{"compound": "EtCp/Rh(100)", "system": "1.82 nm² cell", "method": "optB88-vdW//rev-vdW-DF2", "remark": "not checked against measurements", "ΔE_f per adsorbate at 0.6 nm^-2 vs. CH4(g) and H2(g), mean [eV]": 4.20, "ΔE_f per adsorbate at 1.1 nm^-2 vs. CH4(g) and H2(g), mean [eV]": 4.24, "ΔE_f per adsorbate at 1.7 nm^-2 vs. CH4(g) and H2(g), mean [eV]": 4.27, "ΔE_f per adsorbate at 2.2 nm^-2 vs. CH4(g) and H2(g), mean [eV]": 4.28, "ΔE_f per adsorbate at 2.8 nm^-2 vs. CH4(g) and H2(g), mean [eV]": 4.38}
{"compound": "adsorbate layer of NH2 on NiAl(100) with Al termination", "system": "1.0 nm² cell", "method": "optB88-vdW//rev-vdW-DF2", "remark": "not checked against measurements; a forced packing, past saturation", "ΔE_f per adsorbate at 16.1 nm^-2 vs. NH3(g) and H2(g), mean [eV]": -0.25}
{"compound": "adlayer of iPr-amd on Al/Cu-terminated θ-CuAl2(101)", "system": "1.88 nm² cell, iPr-amd: N,N'-diisopropylacetamidinate", "method": "r2SCAN+rVV10//rev-vdW-DF2", "remark": "not checked against measurements; the surface itself rearranges; at best metastable in rev-vdW-DF2; may be far too high, as forms that rebuild the surface were set aside", "coverage-dependent average formation energy per adsorbate, θ = 2.7 nm⁻², relative to CH4, NH3 and H2 in the gas phase [eV]": 7.54}